Task: estimate the r2SCAN result for Rb3H6TeO6Cl3 in R-3c.
Answer: single-crystal elastic constant C11 38.4 GPa, single-crystal elastic constant C12 16.4 GPa, single-crystal elastic constant C13 12.5 GPa, single-crystal elastic constant C33 20.0 GPa, single-crystal elastic constant C44 6.2 GPa and single-crystal elastic constant C14 -0.8 GPa